## Y$_{3}$Mg$_{2}$Os in No. 123
r²SCAN results
magnetization M: 0.00 Bohr magnetons per atom

## BaY$_{2}$MgO$_{5}$ in No. 71
HSE results
computed band gap: 4.47 eV

## AgMgGaSe$_{3}$ in No. 21
HSE results
computed band gap: 1.60 eV

## Tl$_{2}$GeSe$_{3}$ in No. 2
r2SCAN+rVV10 results
formation enthalpy: -0.43 eV per atom

## K$_{3}$Au$_{3}$Sb$_{2}$ in No. 166
HSE results
computed band gap: 1.39 eV

## ThSnPo in No. 129
r²SCAN results
volume: 31.4 Å³/atom

## LaAl$_{4}$ in No. 139
r²SCAN results
density: 3.87 g/cm3
energy relative to the most stable decomposition products: 3 meV per atom
cohesive energy: 4.05 eV per atom
D(E$_{F}$): 0.50 per eV per atom
lab value: density = 4.08 g/cm³ (tetragonal, X-ray density)

## RbLaSe$_{2}$ in No. 166
HSE results
computed smallest direct band-gap energy E$_{g}$,dir: 3.39 eV

## BiNbO$_{4}$ (bismuth niobate) in No. 52, lead on the bismuth site (Pb$_{Bi}$)
r2SCAN, against HSE06's band edges results
donor transition level below the conduction band minimum: 3.18 eV
acceptor charge transition level referenced to the VBM: 1.17 eV
ionisation energy of the defect's deepest level with respect to the closer band edge: 1.17 eV

## ordered Hf$_{0.5}$Ti$_{1.5}$N in No. 38, (102) surface
GGA-PBEsol results
γ$_{surf}$: 2.52 J/m2

## pyrochlore iridate Nd$_{2}$Ir$_{2}$O$_{7}$, non-spin-polarized
r²SCAN results
volume: 12.7 Å³/atom

## Ni$_{5}$SiB in No. 125
r²SCAN results
volume: 9.9 Å³/atom